GaN, Ti in an interstitial position (Tiᵢ), charge state +1, total spin 3/2, approximate point group C3v by HSE06 hybrid DFT (remark: the ground state is unsure) => net spin magnetization summed over all Ga sites 0.44 electrons, net spin magnetization summed over all N sites 0.61 electrons, net spin magnetization summed over all Ti sites 1.95 electrons